First-principles data

[PBEsol] Ir4In3Pb3 (space group P2/c), (2,2) superlattice: DOS near EF (about ±0.4 eV) = 0.453 states/eV per atom, Voigt–Reuss–Hill shear modulus = 35.74 GPa, Hill-averaged Young's modulus = 98.36 GPa, Hill-averaged Poisson ratio = 0.376, longitudinal sound velocity vl (polycrystalline) = 3.570 km/s, transverse wave speed cT in a polycrystalline solid = 1.592 km/s
[HSEsol] ordered Hf0.5Ti0.5W2N (space group P21/m), (2,2) superlattice: DOS near EF (about ±0.4 eV) = 0.436 states/eV per atom
[rev-vdW-DF2] sudovikovite (PtSe2): DOS near EF (about ±0.4 eV) = 0.301 states/eV per atom, Voigt–Reuss–Hill shear modulus = 36.60 GPa, Hill-averaged Young's modulus = 90.95 GPa, C11 = 176.1 GPa, C12 = 58.41 GPa, C13 = 36.77 GPa
[r2SCAN] Mn2Mo2Fe (space group P4/n), (2,2) superlattice: DOS near EF (about ±0.4 eV) = 0.958 states/eV per atom, spin polarisation near the Fermi level = 11.98 %, maximum site-projected spin moment = 2.472 μB
[r2SCAN] ZrCrV4C2 (space group Amm2), (1,1) superlattice: DOS near EF (about ±0.4 eV) = 0.674 states/eV per atom
[mBEEF] PdAuSn8 (space group C222), (1,1) superlattice: DOS near EF (about ±0.4 eV) = 0.397 states/eV per atom
[BEEF-vdW] AlB2-type NbB2: DOS near EF (about ±0.4 eV) = 0.355 states/eV per atom, Voigt–Reuss–Hill shear modulus = 207.8 GPa, Hill-averaged Young's modulus = 502.6 GPa, C11 = 595.8 GPa, C12 = 117.7 GPa, C13 = 185.8 GPa; vs experimental value: Young's modulus = 630 GPa
[LDA (VWN)] Rh3Ir (space group P63/mmc): DOS near EF (about ±0.4 eV) = 1.521 states/eV per atom
[PBEsol+U+SOC] MgLa2CoCd (space group P4/mmm): DOS near EF (about ±0.4 eV) = 0.835 states/eV per atom
[r2SCAN] MoWPt4 (space group Pmmm), 1 + 1 superlattice: DOS near EF (about ±0.4 eV) = 0.536 states/eV per atom
[PBEsol+U] LaCo2BC (space group I4mm): DOS near EF (about ±0.4 eV) = 0.431 states/eV per atom
[rSCAN] 2H-NbS2 (space group P63/mmc): DOS near EF (about ±0.4 eV) = 0.691 states/eV per atom
[r2SCAN+rVV10] Cr2B (space group I4/mcm): DOS near EF (about ±0.4 eV) = 0.743 states/eV per atom
[r2SCAN] RhSnPb (space group Pba2), 2 + 2 superlattice: DOS near EF (about ±0.4 eV) = 0.414 states/eV per atom
[HSE06] MnFe3PdNi (space group Pm): DOS near EF (about ±0.4 eV) = 0.343 states/eV per atom, spin polarisation near the Fermi level = -41.50 %, maximum site-projected spin moment = 3.738 μB
[v2-sregTM] ordered Hf0.5Ti0.5CoPdIn (space group P4mm), (1,1) superlattice: DOS near EF (about ±0.4 eV) = 0.565 states/eV per atom, spin polarisation near the Fermi level = 10.76 %, maximum site-projected spin moment = 0.940 μB